{"compound": "Pd6SnTe2", "space_group": "I4mm", "method": "DFT-PBEsol", "D(E) averaged from about 0.2 eV below to about 0.2 eV above EF [states/eV per atom]": 0.395}